First-principles data

At the r2SCAN+rVV10 level, anti-K2NiF4-type Ca$_{4}$Bi$_{2}$O shows a conduction-band density of states effective mass of 0.32 m₀, a smallest principal value of the conduction-band effective mass tensor of 0.19 m₀, an effective electron mass m$_{n}$* in the direction of largest mass of 1.08 m₀, an interband spacing to the next-higher band at the electron band edge of 0.42 eV, a DOS effective mass m$_{d}$* for holes of 0.69 m₀ and an effective hole mass m$_{h}$* along the direction of smallest mass of 0.31 m₀.